First-principles data

Formula  Space group  Functional  per-atom electron population of the occupied Co(3d) states  E$_F$-referenced center of mass of the occupied Co 3d partial DOS [eV]  per-atom electron population of the occupied Ni(3d) states  E$_F$-referenced center of mass of the occupied Ni 3d partial DOS [eV]  per-atom electron population of the occupied Zn(3d) states  E$_F$-referenced center of mass of the occupied Zn 3d partial DOS [eV]
CoNiZnSn  No. 216  r2SCAN meta-GGA  8.0  -2.22  9.0  -2.16  10  -7.75